Computed values

| Compound | Space group | Case | Functional | Remark | ¹⁷⁷Hf isotropic hyperfine parameter a_iso [MHz] | ¹⁷⁷Hf dipolar HFC A_dip (A∥ = A_iso + 2A_dip) [MHz] |
|---|---|---|---|---|---|---|
| monoclinic HfO2 | P21/c | interstitial Co, charge +3, spin 1, about Ci symmetry, nucleus: Hf with 7 O at 2.03 to 2.24 Å, 3.0 Å from the atom with the most spin, mean of 2 alike | PBEsol on HSE06 geometries | hardly checked against measurements for such a metal; another electronic state than HSE06's; the isotropic part lacks core polarization | 8.20 | 1.02 |